DFT (r2SCAN) run on MgFe2Pd8 (C2/m) (remark: metallic, and in good metals electrons carry most of the heat) finished: bulk/shear modulus ratio = 2.96, longitudinal elastic wave velocity (v_l) = 4.80 km s⁻¹, shear wave velocity = 2.32 km s⁻¹, average speed of sound = 2.60 km s⁻¹, θ_Debye = 316 K, lower limit of lattice thermal conductivity = 0.88 W/(m K)
r2SCAN+rVV10 run on Ga2SnTe (No. 122) finished: bulk/shear modulus ratio = 1.75, longitudinal elastic wave velocity (v_l) = 3.89 km s⁻¹, shear wave velocity = 2.21 km s⁻¹, average speed of sound = 2.46 km s⁻¹, θ_Debye = 237 K, lower limit of lattice thermal conductivity = 0.48 W/(m K)